First-principles data

Calculations on cubic BaSr2Mg in Fm-3m, no. 225 with DFT-PBEsol yield a volume of 42 Å³/atom. Calculations on tetragonal PdPtNi2GeSi in P4mm, no. 99 with WC yield a density of states within about 0.2 eV of the Fermi level of 0.177 states/eV per atom. Calculations on tetragonal LiCd2GaTe4 in I-42m, no. 121 (P = 3 GPa) with AM05 yield a volume of 30 Å³/atom. Calculations on tetragonal YZr2Al in P4/mmm, no. 123 with rVV10 yield a density of states within about 0.2 eV of the Fermi level of 0.875 states/eV per atom. Calculations on Ga9NAs8 in P31m with HSE03 yield a theoretical smallest direct gap of 0.231 eV. With DFT (r2SCAN), we obtain for cubic Pb2AlNbO6 in Fm-3m, no. 225 a lowest optical phonon at the zone centre (negative if imaginary) of 24.28 cm⁻¹. With DFT-PBEsol, we obtain for Fe6InSi in P4/mmm a volume of 12 Å³/atom. With DFT-PBEsol, we obtain for trigonal MgCd2S3 in P-3m1, no. 164 (+4.5% (0001) biaxial strain) a lowest optical phonon at the zone centre (negative if imaginary) of 63.37 cm⁻¹, a mean electronic relative permittivity of 8.087 and a long-wavelength refractive index (mean over directions) of 2.844.